Simulation summary

With DFT (LDA), we obtain for Sb on the Pb site (SbPb) in Y₃PbC [Pm-3m] (1 in 8) (remark: doubtful: it includes the strain energy of another functional's geometry) a substitution energy of -0.34 eV.
With r2SCAN+rVV10, we obtain for Os on the Fe site (OsFe) in epsilon-iron monosilicide (1 in 16) a substitution energy of 0.09 eV.
With PBEsol+D3(BJ), we obtain for Hg on the Al site (HgAl) in AgAlSnSe₄ [Imma] (1 in 4) (remark: doubtful: it includes the strain energy of another functional's geometry) a substitution energy of 2.47 eV.
Calculations on Nb substituting for Zr in Zr2In9 [P-3m1] (1 in 6) with PET-OMAD-S (machine-learned potential) yield a substitution energy of 1.46 eV.